At the BEEF-vdW level, La2Ir4NiGe3 in P-4m2 shows a N(E) within ~0.4 eV of EF of 0.659 states/eV per atom.